Formula  System  Theory  Remark  Energy relative to AbA BaaB stacking [meV per unit cell]  Interlayer spacing between the facing atomic planes [Å]
a bilayer of GaSe-type Ga2SSe (Se-Ga-Ga-S from the bottom) on H-MoTe2 in AbA CbbC stacking  sites lettered from the bottom, anions in capitals, strained to a common lattice  optB86b-vdW  not checked against measurements; sensitive to the choice of valence shells  15.85  3.412